At the hybrid DFT (HSE06) level, Pb3SnSeTe3 [P4/mmm] shows a formation energy of -0.4 eV/atom.

According to DFT (PBEsol), tetragonal LuTiSn [P4/nmm] has a formation energy of -0.5 eV/atom.

According to DFT (PBEsol), monoclinic Na4H2O2BrCl [Pm] has a formation energy of -1.5 eV/atom.

According to rev-vdW-DF2, tetragonal ordered BiOBr0.5I0.5 [P4mm] has a formation energy of -1.3 eV/atom.